We ran DD-r2SCAN on a molybdenum-for-aluminum substitution (Mo_Al) in wurtzite AlN (net spin 4 μB at charge -1 and 5 μB at charge -2) and found that its (2−/1−) charge transition level above the VBM is 5.57 eV and its (2−/1−) charge transition level below the CBM is 1.07 eV.
When the etch step (*Ge)2(*GeH)Ge• + PF5(g) → (*Ge)2(*GeH)GeF + PF4(g) (the dangling bond taking F from PF5) on Ge(100)-(2×1), with one H on each dimer atom (1.28 nm² cell) is calculated with r2SCAN+rVV10 (remark: a state is metallic, and so sensitive to the k-mesh; other bonds change too), the vibrational zero-point correction to ΔE‡ with respect to the pre-reaction adsorption complex is -0.05 eV and the ZPE correction to ETS (referenced to the separated reactants) is -0.08 eV.
We ran r2SCAN on an O atom (bonded to 2 In and 2 Zn; 2.84 Å from the defect) at an O vacancy (charge +2; the missing O was bonded to 4 In and 1 Zn; nearest metals In at 2.3 Å, In at 2.3 Å, Zn at 2.4 Å, In at 2.4 Å and In at 2.5 Å) in amorphous In-Zn mixed oxide with a molar In-to-Zn ratio of 2:1 (remark: such values missed their lab check; a learned potential made the glass) and found that its NQCC C_Q for ¹⁷O is 1.85 MHz and its quadrupolar asymmetry parameter ηQ is 0.65.
When the equilibrium [Mn(C2H3O2)(H2O)4]⁺ + H2O ⇌ [Mn(C2H3O2)(OH)(H2O)4] + H⁺ in aqueous solution (ligand, in any protonation state: acetate) is calculated with ωB97M-V/C-PCM//B3LYP-D4 with no outer waters and a literature proton hydration energy (remark: the same calculation in ωB97M-V/SMD missed its lab check), the acid dissociation constant (pKa) at 25 °C is 10.3.
When Mg substituting for Ga at an a-type threading edge dislocation (TED) in GaN (P63mc, no. 186) (Burgers vector 1/3⟨11-20⟩, line along [0001], glide plane (1-100), core structure: 8 ring, one defect per 10.4 Å of line) is calculated with r2SCAN (remark: not checked against measurements), the core-site defect level (0/-1) above bulk Ev is 0.59 eV and the bulk defect level (0/-1) above Ev is 0.07 eV.
We ran HSE06 on r2SCAN geometries on an O atom (bonded to 1 In and 2 Ga at 1.83 to 2.11 Å) in a-InGaZnO (In:Ga:Zn = 2:3:1) (defect-free, quenched sample 6) (remark: such values missed their lab check; a learned potential made the glass) and found that its NQCC C_Q for ¹⁷O is 5.11 MHz.
When the aqueous cleavage of the Si-O bond of Si(OH)2F-OSi(OH)3 (a cluster model of SiO2) by H3PO4 (2 further explicit waters, etchant at 1 mol/L, associative path) is calculated with PBE0-D3(BJ)/SMD//B3LYP-D4 (remark: this method missed its lab check), the activation free energy at 25 °C (largest rise from the reactants or any earlier minimum) is 56.3 kJ/mol and the log10 of the Eyring rate constant per bond (s⁻¹) at 25 °C and 1 M etchant is 2.9.
We ran rev-vdW-DF2 on the reaction Ti(N(CH3)2)4* → Ti(CH3NCH2)(N(CH3)2)3* + H* on Si-terminated C54-TiSi2(111) precovered with 8.8 Si per nm² (1.82 nm² cell) (remark: this method missed its lab check on clean surfaces' barriers; the search may have missed a lower arrangement of the layer; the clean surface was searched harder than the layer; it binds differently on the clean surface) and found that its change in apparent activation energy relative to the clean surface, both measured from the gas phase is 0.06 eV.
When the reaction Sn-O-H* + SiMe3(NMe2) → Sn-O-SiMe3* + HNMe2 (next cycle's ligand exchange; following O-H* + SnCl4 → O-SnCl3* + HCl and then O-SnCl3* + H2O → O-SnCl2(OH)* + HCl and then O-SnCl2(OH)* + H2O → O-SnCl(OH)2* + HCl and then O-SnCl(OH)2* + H2O → O-Sn(OH)3* + HCl; the grafted Sn is bonded to one O and one OH of the surface) on OH-terminated α-cristobalite SiO2(101) with 4.9 OH nm⁻² as single silanols (1.63 nm² cell) is calculated with r2SCAN+rVV10 (remark: the reference surface relaxed to a lower form; the starting fragment isn't quite the equation's), the top of the slab's occupied states referenced to vacuum before the step is -7.77 eV, the pre-reaction slab LUMO (vs. vacuum) is -2.31 eV, the energy of the slab's highest occupied state with respect to vacuum after reaction and desorption of any gaseous byproduct is -7.45 eV and the slab LUMO energy relative to vacuum after the reaction step (any gaseous product removed) is -2.22 eV.
When one triplet O2 molecule in a-HfAl2O5 (at one cell's bottleneck, in a ring of 3 Al, 1 Hf and 4 O atoms, centred 1.84 Å from the nearest atom of the undisturbed glass, closest contact O to O 2.11 Å) is calculated with r2SCAN on r2SCAN+rVV10 geometries (remark: not checked against measurements; a learned potential made the glass; bonds of the glass change; the search can miss sites where the gas takes an electron or reacts; for the intact gas, which may also react with the glass; the gas is partly an ion, which semilocal DFT favours; some of the gas's spin passes to the glass; another electronic state may be lower; a lower path may be missing), the permeation energy barrier ΔE_perm (top of the easiest pathway through the glass, with the free gas as zero) is 3.60 eV and the Ea for diffusion (highest transition state on the easiest route through the glass vs. the most stable site) is 2.73 eV.
We ran r2SCAN+rVV10//rev-vdW-DF2 on the reaction Ru(EtCp)2* → Ru(cyclo[C(CH2CH3)CCHCHCH])(EtCp)* + H* on Ru(10-15) precovered with 5.9 NH per nm² (1.69 nm² cell) (remark: the same calculation in rev-vdW-DF2 missed its lab check on clean surfaces' barriers; the layer rearranges into a higher form than its reference, and a lower one may exist; the search may have missed a lower arrangement of the layer; the barrier may be too low, as DFT didn't follow the whole path) and found that its ETS relative to the gas-phase reactant is -1.40 eV and its change in apparent activation energy relative to the clean surface, both measured from the gas phase is 1.62 eV.
When a scandium–carbon defect pair (Sc_Hf–C_O) in baddeleyite-type HfO2 (in its lowest form at each charge) is calculated with HSE06 (remark: the spin is unsure; the supercell may bias an open shell's anisotropy; its two charges lie on unlike sites or axes; not checked against measurements), the thermodynamic transition level ε(+2/+1) relative to the valence band maximum at a hydrostatic volumetric strain of -1.5% is 3.128 eV, the thermodynamic transition level ε(+2/+1) relative to the valence band maximum at a hydrostatic volumetric strain of +1.5% is 3.048 eV, the defect level E(+2/+1) − Ev, (001) biaxial strain of -2% is 3.036 eV, the defect level E(+2/+1) − Ev, (001) biaxial strain of +2% is 3.240 eV, the Fermi level above EV at which the stable charge state changes between +2 and +1, at -1% strain under uniaxial stress along [100] is 3.126 eV and the Fermi level above EV at which the stable charge state changes between +2 and +1, at +1% strain under uniaxial stress along [100] is 3.039 eV.
When a Ga atom (bonded to 4 O; 3.16 Å from the defect) (the lower in coupling of 2 such) at an O vacancy with two H 4.2 and 7.2 Å away (charge +2; as one H on metal and a hydroxyl; the missing O was bonded to 3 Ga; the metals nearest to the vacant site are Ga at 1.9 Å, Ga at 2.2 Å, Ga at 2.3 Å, Ga at 3.0 Å and Ga at 3.0 Å) in amorphous In-Ga oxide (In:Ga = 1:5) is calculated with HSE06 on r2SCAN geometries (remark: such values missed their lab check; a learned potential made the glass), the ⁷¹Ga QCC (C_Q) is -20.8 MHz.
When Re on Ti's site in rutile TiO2 (P42/mnm) (charge 0, spin 3/2, about D2h symmetry, nucleus: Ti with 6 O at 1.93 to 1.99 Å, 3.57 Å from the atom with the most spin, mean of 4 alike) is calculated with HSE06 (remark: not checked against measurements), the e²qQ/h of ⁴⁷Ti is -15.6 MHz and the electric field gradient asymmetry parameter is 0.06.
We ran r2SCAN on an N dangling bond back-bonded to two Si with F added, near the interface of Si3N4 with the polar faces of GaN (2.5 Å into the amorphous Si3N4 from interface 2, the N face, (000-1), of GaN against Si3N4) (remark: one site in one model; shallow levels aren't counted; a lower structure may be missing; the passivant doesn't stay bonded at the defect; the defect moves or rebonds away from this site) and found that its stable charge state q at EF = EV (GaN) is 2 e and its equilibrium charge state with EF at the conduction band edge of GaN is 0.00 e.
We ran HSE06 on N on O's site near the interface of amorphous Al2O3 on amorphous InGa3Zn2O8 (2.5 Å into the amorphous InGa3Zn2O8 from interface 1) (remark: one site in one model; shallow levels aren't counted; includes a wider rearrangement of the stack; a more oxidized form may be more stable) and found that its thermodynamically stable charge state with EF at the valence band maximum of amorphous InGa3Zn2O8 is 5 e and its stable defect charge for the Fermi level at the bottom of the conduction band of amorphous InGa3Zn2O8 is -1 e.
We ran harmonic transition-state theory on optB88-vdW//rev-vdW-DF2 on the surface step Ir(CO)* → Ir* + CO* on the Al/Ir-terminated (110) facet of IrAl at 6.8 Al(CH3)/nm² precoverage (1.02 nm² cell) (remark: the same calculation in rev-vdW-DF2 missed its lab check on clean surfaces' barriers; the layer rearranges into a higher form than its reference, and a lower one may exist; the barrier may be too high, as the path starts above the reactants' lowest state) and found that its log10(k_rev/s⁻¹) at 300 °C, per site at unit coverages is 3.8.
When a vacancy–zinc defect pair (Va_As–Zn_Ga) in zinc-blende GaAs (charge 0, atom: Ga with 3 As at 2.50 to 2.62 Å and 1 Ga at 2.98 Å, 2.0 Å from the defect) is calculated with r2SCAN (remark: the vacancy's electrons may be shared out unevenly), the ground-state Bader charge of Ga is 0.44 e and the change in Ga Bader charge relative to the perfect crystal is -0.23 e.
We ran rev-vdW-DF2 on CH2CH_ads on iridium (100) (remark: this method missed its lab check; some starts fell apart, so it may be short-lived) and found that its formation energy (reference species: CH4(g), H2(g)) is 0.91 eV.
When an In atom (bonded to 5 O; to 6 O without the defect; 2.53 Å from the defect) at an O vacancy (charge +2; the missing O was bonded to 4 In; nearest metals In at 2.3 Å, In at 2.5 Å, In at 2.5 Å, In at 3.1 Å and In at 3.6 Å) in a-InGaZnO (In:Ga:Zn = 10:1:1) is calculated with r2SCAN (remark: not checked against measurements; a learned potential made the glass; without the cell's charged background, about 0.2 eV higher per unit of positive charge; with the core hole its sign may differ), the initial-state In 1s core-level binding energy shift relative to the In average in the defect-free film is 0.40 eV and the initial-state indium 1s core-electron binding energy minus that of the same atom without the defect is 0.01 eV.
We ran rev-vdW-DF2 on the band of the up-and-down vibration of H bonded to three Rh (4 modes per cell) at the reacting site after the step SiH3* → SiH2* + H* (earlier: SiH4 dissociates at its bond to H) on bare rhodium (111) substrate (1.0 nm² cell) (remark: such values missed their lab check in r2SCAN+rVV10; two H had left the Si atom beforehand, which the equation doesn't show; the product may have lower forms) and found that its intensity-weighted centroid of the harmonic frequencies is 1145 1/cm.
We ran r2SCAN with HSE06 band edges on Bi on Ba's site in tetragonal BaTiO3 (P4mm) (with the pure elements as reservoirs) (remark: the perfect host is probably unstable at 0 K; not checked against measurements) and found that its formation energy with the Fermi level at midgap is 3.85 eV and its favoured charge state with the Fermi energy at the middle of the band gap is 1 e.
We ran rev-vdW-DF2 on an ordered monolayer of the amine C12H27N (R-NH2 → RNH2*, R = dodecyl) on pristine (100) face of TiC (5.36 molecules per nm², 1 per cell) (remark: this kind of calculation missed its lab check) and found that its height of the monolayer's topmost atom above that of the uncoated surface, excluding hydrogen atoms is 16.3 Å.
We ran r2SCAN on HSE06 geometries on a niobium–germanium defect pair (Nb_Zr–Ge_Zr) in monoclinic ZrO2 (P21/c, no. 14) (charge -2, spin 1/2, about C1 symmetry, nucleus: Ge with 3 O at 1.95 to 2.02 Å, part of the defect, 3.09 Å from the atom with the most spin) and found that its CQ(⁷³Ge) is 49.8 MHz and its site spin magnetisation (Voronoi-cell integration) is 0.000 electrons.